Calculated properties

Within r2SCAN, Zn₂SnO₄ (P₄₁₂₂) with 12.5% of the Zn sites occupied by Ti (3.1×10²¹ cm⁻³) (neutral dopants periodically arranged on sites with 6-fold oxygen coordination, undoped lattice constants from r2SCAN, SOC omitted) (remark: not checked against measurements; the mass is rough, as the band is strongly mixed) is found to have a ratio of doped to pristine band group velocity at the Fermi level, with supercell folding corrected for of 0.84.

Within r2SCAN on r2SCAN+rVV10 geometries, a surface Ge atom (bonded to 3 Ge, and to Co of the adsorbate; 0.5 Å below the adsorbate-free surface's top heavy atom) beside intact adsorbed CoCp(CO)2 on bare Ge(100), with buckled dimers (p(2×2)) (coverage 0.78 per nm²) is found to have a ground-state Bader charge of Ge of 0.07 e and a Bader charge of Ge with the core hole (hole charge included) of -0.24 e.

Within PBEsol ΔSCF on r2SCAN+rVV10 geometries, a Nb atom (bonded to 5 Cl, and to 3 Ir of the surface) of intact adsorbed NbCl5 on bare Ir(111) surface (surface coverage 0.98 nm⁻²) (remark: its lab check passed, but had no case like this; its calibration, in a metal, may not carry over; less sure for a transition metal in a compound) is found to have a Nb 3d5/2 core-level binding energy relative to EF (calibrated against one experimental peak) of 204.55 eV.

Within PBEsol on HSE06 geometries, the complex formed by a beryllium substitutional on aluminum and a sulfur substitutional on nitrogen (BeAl–SN) in aluminum nitride (AlN) (charge +1, spin 1/2, about Cs symmetry, nucleus: Be with 2 N at 1.63 Å and 1 S at 2.04 Å, part of the defect, 2.5 Å from the atom with the most spin) is found to have a ⁹Be isotropic hyperfine interaction constant a of 0.06 MHz, a ⁹Be anisotropic hyperfine parameter b (A∥ = a + 2b) of -0.47 MHz, a quadrupole interaction constant eQV_zz/h for ⁹Be of -2.02 MHz and a net unpaired spin inside the atomic Voronoi polyhedron of 0.010 electrons.

Within B3LYP-D4/C-PCM, the second transition state in the aqueous cleavage of the Ge-N bond of GeF3-NH2 (a cluster model of the oxidised surface of a nitride of Ge) by H2O2 (keeping its O-O bond) (3 further explicit waters, etchant at 1 mol/L, associative path; at this point: H transfer) is found to have an interatomic distance r(Ge-N) for the bond to the departing group of 1.823 Å and an imag. freq. (abs. value) of 409 1/cm.

An O atom (bonded to 3 Ga; 3.89 Å from the defect) at interstitial H (charge -1; as H on metal; nearest metals Ga at 1.7 Å, Ga at 1.9 Å, Ga at 2.8 Å, Ga at 3.2 Å and Ga at 3.3 Å) in am-Ga₂O₃ was studied in HSE06 on r2SCAN geometries (remark: such values missed their lab check; a learned potential made the glass; usually not the lowest form at this charge), where its electric quadrupole coupling constant C_Q of the O-17 nucleus equals 4.45 MHz.

Within rev-vdW-DF2, RuCl₂(CO)₃ on Al-terminated RuAl(100) with 14.9 preadsorbed Al atoms per nm² (cell cross-section 1.61 nm^2) (remark: the surface itself rearranges; it may split as it lands; the layer is metastable) is found to have a minimum bond length from adsorbed-species ruthenium to surface aluminum of 2.41 Å, a minimum bond length from adsorbed-species carbon to surface aluminum of 2.02 Å, a minimum bond length from adsorbed-species oxygen to surface aluminum of 1.82 Å, a minimum bond length from adsorbed-species chlorine to surface aluminum of 2.21 Å, a longest ruthenium-carbon bond length in the adsorbate of 2.35 Å and a longest carbon-oxygen bond length in the adsorbate of 1.51 Å.

Within B3LYP-D4/C-PCM with 12 explicit outer waters, [Mn(NH₃)₅(H₂O)]3+ (solvent: water) (oct., mult. = 5) is found to have a mean manganese–ammonia bond length of 2.090 Å, an average Mn–OH₂ bond length of 2.292 Å, a number of solute–outer water hydrogen bonds with the solute as donor of 13 and a no. of H-bonds accepted from outer H₂O of 1.